## C9Si (space group R3m, rhombohedral)
MS-B86bl results
remark: doubtful: it includes the strain energy of another functional's geometry
formation energy: 0.30 eV/atom

## InGa5P5Sb (space group P3m1), -1.2% biaxial strain in the (0001) plane
r²SCAN results
energy relative to the unstrained cell: 3.638 meV/atom
mean in-plane stress, positive in tension: -2.204 GPa